Simulation summary

Q: What does LAK on r2SCAN geometries give for a Zn atom (bonded to 3 O and 1 H; to 4 O without the defect; 1.69 Å from the defect) at an O vacancy holding one H (charge +1; as H on metal; the missing O was bonded to 2 Ga and 2 Zn; nearest metals Zn at 1.6 Å, Zn at 2.2 Å, Ga at 2.3 Å, Ga at 2.6 Å and Ga at 3.5 Å) in amorphous InGaZnO4 quenched at 3 K/ps (remark: such values missed their lab check; a learned potential made the glass)?
A: The electric quadrupole interaction constant C_Q(⁶⁷Zn) is 18.3 MHz.